O vacancy near the interface of the (001) face of monoclinic HfO$_2$ on amorphous SiO$_2$, 0.8 Å from interface 2 in m-HfO$_2$ | hybrid DFT (HSE06) (remark: one site in one model; the defect moves or rebonds away from this site; this method missed its lab check) | trap level E$_t$(+2/0) above E$_V$ of monoclinic HfO$_2$: 4.39 eV